Simulation summary

Formula  Symmetry  Theory  Result
Y3IrAl3Ge2  P-62m  r²SCAN  d_NN(Ir–Al) 2.64 Å; d_NN(Al–Ge) 2.76 Å; d_NN(Y–Ir) 2.88 Å
MgPdGa4  Cmcm  r²SCAN  d_NN(Pd–Ga) 2.52 Å; d_NN(Ga–Ga) 2.57 Å; d_NN(Mg–Ga) 2.71 Å
Sc4Ta2In3N3  C2/c  r²SCAN  d_NN(Ta–N) 2.14 Å; d_NN(Sc–N) 2.20 Å; d_NN(In–In) 3.04 Å
FeHfTaO6  P42nm  r2SCAN+U  d_NN(Ta–O) 1.98 Å; d_NN(Fe–O) 2.03 Å; d_NN(Hf–O) 2.07 Å
Rb4CoO4  P42/nmc  r2SCAN+U  d_NN(Co–O) 1.82 Å; d_NN(Rb–O) 2.89 Å
Ir2ZnGa  P4/mmm  r²SCAN  d_NN(Ir–Ga) 2.61 Å; d_NN(Ir–Zn) 2.61 Å
TiV2Pd  P42/mmc  r²SCAN  d_NN(V–V) 2.43 Å; d_NN(Ti–Ti) 2.46 Å; d_NN(V–Pd) 2.72 Å
TiPdPt2  P4/mmm  r²SCAN  d_NN(Pd–Pt) 2.76 Å; d_NN(Ti–Pt) 2.76 Å
Cs3PmAc2Te6  C2/m  r2SCAN+rVV10  d_NN(Pm–Te) 3.20 Å; d_NN(Ac–Te) 3.33 Å; d_NN(Cs–Te) 3.79 Å
Ti5Co4Ir  P4/mmm  r²SCAN  d_NN(Ti–Co) 2.58 Å; d_NN(Ti–Ir) 2.69 Å
Ca10Al6Si13N30  P1  r²SCAN  d_NN(Si–N) 1.64 Å; d_NN(Al–N) 1.78 Å; d_NN(Ca–N) 2.19 Å
Li3Bi2NpSe6  C2/m  r²SCAN  d_NN(Li–Se) 2.75 Å; d_NN(Bi–Se) 2.94 Å; d_NN(Np–Se) 2.95 Å
Ta4BC2  Cmcm  r²SCAN  d_NN(Ta–C) 2.13 Å; d_NN(Ta–B) 2.28 Å
Sr2Au9Zn3  C222  r²SCAN  d_NN(Au–Zn) 2.66 Å; d_NN(Zn–Zn) 2.66 Å; d_NN(Au–Au) 2.79 Å; d_NN(Sr–Au) 3.04 Å
K2NaRuCl6  C2/m  r2SCAN+rVV10  d_NN(Ru–Cl) 2.37 Å; d_NN(Na–Cl) 2.67 Å; d_NN(K–Cl) 3.10 Å
Sc3Zr3MnSb2  P-62m  r²SCAN  d_NN(Zr–Mn) 2.68 Å; d_NN(Zr–Sb) 3.01 Å; d_NN(Sc–Mn) 3.06 Å